Computed values

CaPb2SnBr8 [P2/m] | r²SCAN+rVV10 | electron mass (along b): 0.42 m_e | electron mass (at 10° from c): 0.93 m_e | electron mass (at 10° from the normal to the bc plane): 2.7 m_e
molybdenum(VI) oxide [Pna2_1] | r²SCAN | electron mass (along c): 0.39 m_e | electron mass (along a): 1.2 m_e | electron mass (along b): 1.3 m_e
Ca5Ti2N6 [C2/c] | r²SCAN | electron mass (along b): 0.41 m_e | electron mass (at 7° from a): 1.3 m_e | electron mass (at 7° from the normal to the ab plane): 1.9 m_e
C13H20N2O [P-1] | r²SCAN+rVV10 | electron mass (at 16° from c): 6.7 m_e | electron mass (at 13° from b): 11 m_e | electron mass (at 11° from the normal to the bc plane): 22 m_e
tantala [Pmma] | r²SCAN | electron mass (along b): 0.27 m_e | electron mass (along a): 1.3 m_e | electron mass (along c): 1.9 m_e
BaScTe3 [C2/m] | r²SCAN+rVV10 | electron mass (at 4° from c): 0.25 m_e | electron mass (along b): 4.1 m_e | electron mass (at 4° from the normal to the bc plane): 6.4 m_e
KAg2Cl3 [Cmcm] | r²SCAN+rVV10 | electron mass (along b): 0.36 m_e | electron mass (along a): 0.42 m_e | electron mass (along c): 0.45 m_e
lanthanum tantalate [I4_1/a] | r²SCAN | electron mass (in the ab plane): 2.4 m_e | electron mass (along c): 16 m_e
CrUSe4 [P2/m] | r²SCAN+rVV10 | electron mass (along b): 2.5 m_e | electron mass (along a): 6.8 m_e
PS2F [Pnna] | r²SCAN+rVV10 | electron mass (along a): 0.54 m_e | electron mass (along b): 1.8 m_e | electron mass (along c): 3.1 m_e
Li3PmSm2Te6 [C2/m] | r²SCAN+rVV10 | electron mass (along a): 0.36 m_e | electron mass (along b): 0.36 m_e | electron mass (normal to the ab plane): 0.45 m_e
NaIrH2Cl8 [C2/m] | r²SCAN+rVV10 | electron mass (normal to the bc plane): 12 m_e | electron mass (along b): 13 m_e